Calculated properties

HfI₆Sc (P-31m, No. 162), Li at an interstitial site
functional: r2SCAN+rVV10
binding energy for single-Li insertion: 0.89 eV
voltage on addition of one Li atom: 0.89 V
relaxation volume Ω_rel of an interstitial lithium atom: -1.9 Å³
change in total magnetic moment of the cell on adding one Li atom: 0.00 Bohr magnetons